formula; space group; case; functional; remark; result
polar orthorhombic (Pca21) HfO2 with La on 12.5% of the cation sites and compensating vacancies on 3.12% of the O sites, with the dopants clustered on neighbouring sites; -; stress-free, Hf28La4O62 cell, uniform polarization reversal through the tetragonal structure; r2SCAN; "not checked against measurements; the polar phase is strongly distorted"; "polarization switching barrier 18.3 meV per formula unit; E_reversed − E_initial (dopants fixed in place) 0.2 meV per formula unit; Psp (half the switching charge along c) 37.7 μC/cm2"
Ni2Si; Pnma; Zn on Ni's site, the lowest of the inequivalent sites, rich limits set by the pure elements or spontaneous vacancies, ignoring other compounds; r2SCAN; not checked against measurements; "Zn impurity formation energy in the Ni-rich limit, referenced to bulk Zn 1.20 eV; Zn impurity formation energy in the Si-rich limit, referenced to bulk Zn 0.41 eV"
O interstitial close to the Si(001)/HfO2 interface; -; 0.6 Å into the Si from interface 2, the lower (001) face of Si against HfO2, bonded to 2 Si at charge 0, bonded to 1 Hf + 1 Si at charge -2; HISS; "one site in one model; shallow levels aren't counted"; Fermi-level-independent charge state within the band gap of Si 0.00 e
a free-standing (010) film of 6 cation layers cut from polar orthorhombic (Pca21) Hf0.5Zr0.5O2; -; polar axis c, Hf and Zr in alternate planes, with 2 × (O added as a peroxide) on each face per 27 Å² cell; LDA on r2SCAN+rVV10 geometries; "not checked against measurements; the bare film is only metastable"; energy of the peroxide-bearing film minus that of the bare film and the O2 consumed, per added O -0.221 eV